DFT results

one-electron reduction of aqueous [VOCl₂(H₂O)₃] to [VCl₂(OH)₂(H₂O)₂]⁻ by r²SCAN-D4/SMD//B3LYP-D4 with 12 explicit outer waters (remark: the method's mean absolute error on like measurements is 0.30 V) → standard redox potential (vs. SHE) -0.11 V
aqueous reduction reaction [GeF₂(OH)₄]²⁻ + 2 H⁺ + 2 e⁻ ⟶ [GeOF₂]²⁻ + 3 H₂O by PBE0-D3(BJ)/SMD//B3LYP-D4 with no outer waters (remark: the same calculation in ωB97M-V/SMD missed its lab check; the method's mean absolute error on like measurements is 0.38 V) → standard redox potential (vs. SHE) -0.38 V
[MoOF(OH)₃(H₂O)]⁻ + H⁺ + e⁻ ⇌ [MoF(OH)₄(H₂O)]⁻ couple in water by ωB97M-V/SMD//B3LYP-D4 with no outer waters (remark: this method missed its lab check; the method's mean absolute error on like measurements is 0.49 V) → standard redox potential (vs. SHE) -0.48 V
aqueous half-reaction [As(C2O4)(OH)4]⁻ + 2 e⁻ ⇌ [AsO2(C2O4)]³⁻ + 2 H2O, ligand, in any protonation state: oxalate by LC-ωPBE-D3(BJ)/SMD//B3LYP-D4 with no outer waters and a literature proton hydration energy (remark: the same calculation in ωB97M-V/SMD missed its lab check; the method's mean absolute error on like measurements is 0.44 V) → standard redox potential (vs. SHE) -0.59 V
one-electron reduction of aqueous [Ni(NH₃)₅(H₂O)]³⁺ to [Ni(NH₃)₅(H₂O)]²⁺ by r²SCAN-D4/SMD//B3LYP-D4 with no outer waters and a literature proton hydration energy (remark: the same calculation in ωB97M-V/SMD missed its lab check; the method's mean absolute error on like measurements is 0.26 V) → standard redox potential (vs. SHE) 1.13 V
[WO₂Cl₂(OH)₂]²⁻, H⁺/[WOCl₂(OH)₃]²⁻ couple in aqueous solution by LC-ωPBE-D3(BJ)/SMD//B3LYP-D4 with no outer waters (remark: the same calculation in ωB97M-V/SMD missed its lab check; the method's mean absolute error on like measurements is 0.44 V) → standard redox potential (vs. SHE) -0.36 V
the aqueous half-reaction [Ni(H2O2)(O2)(H2O)4]⁺ + e⁻ ⇌ [Ni(HO2)2(H2O)4], ligand, in any protonation state: peroxide by r²SCAN-D4/SMD//B3LYP-D4 with 12 explicit outer waters (remark: the method's mean absolute error on like measurements is 0.30 V; a ligand is largely a radical, so the oxidation state is only formal) → standard redox potential (vs. SHE) 0.60 V
the aqueous half-reaction [TeO2F2(OH)2]²⁻ + 2 H⁺ + 2 e⁻ ⇌ [TeO2F2]²⁻ + 2 H2O by ωB97M-V/SMD//B3LYP-D4 with no outer waters (remark: this method missed its lab check; the method's mean absolute error on like measurements is 0.49 V) → standard redox potential (vs. SHE) 1.07 V